First-principles data

bixbyite indium sesquioxide [Ia3̄, no. 206], Ge incorporated on the In sublattice (Ge_In), In(S₆) site, q = +1 by r²SCAN → distance of the germanium atom from its nominal lattice position 0.00 angstrom
zinc-blende InAs [F-43m], Ge on In's site, charge +1 by r²SCAN → distance of the germanium atom from its nominal lattice position 0.00 angstrom
aluminium antimonide [F4̄3m, no. 216], Ge incorporated on the Sb sublattice (Ge_Sb), defect charge of -1 by r²SCAN → distance of the germanium atom from its nominal lattice position 0.00 angstrom